Computed values

W2Se3Te (P3m1), ordered, space group P3m1, 24% unlike pairs / DFT-LDA (remark: doubtful: it includes the strain energy of another functional's geometry) / ΔE relative to the P3m1 ordered structure (6% unlike pairs): -0.016 meV per atom
Ca2SrPBi (P4/mmm) / DFT-LDA / bulk modulus B: 43 GPa